rev-vdW-DF2 run on Ti(HCl)(NH) adsorbed on the N/Ti-terminated TiN(100) surface finished: d_min(Ti–N), adsorbate Ti to surface N = 1.92 angstrom, shortest titanium-titanium bond from adsorbate to surface = 2.83 angstrom, d_min(N–Ti), adsorbate N to surface Ti = 2.04 angstrom, Ti–Cl bond distance in the adsorbate = 2.48 angstrom, Cl–H bond distance in the adsorbate = 1.39 angstrom, Ti–N bond distance in the adsorbate = 1.83 angstrom